c-boron nitride, nitrogen monovacancy adjacent to hydrogen in an interstitial position, charge +1, spin 1/2, about C3v symmetry, nucleus: B with 4 N at 1.55 to 1.59 Å, 4.3 Å from the atom with the most spin, mean of 3 alike / hybrid DFT (HSE06) (remark: in a test radical the isotropic part was over 25% off the all-electron value) / A(¹¹B) principal value (smallest in magnitude) 5.95 MHz / middle ¹¹B hyperfine tensor eigenvalue (ordered by magnitude) 6.08 MHz / ¹¹B hyperfine tensor eigenvalue of largest magnitude 8.89 MHz / part of the ¹¹B hyperfine constant a_iso due to core-electron spin polarization -0.58 MHz